Simulation summary

Within rSCAN, Al3CuAs2Te2 in P-4m2 is found to have a computed minimum direct band gap of 1.095 eV.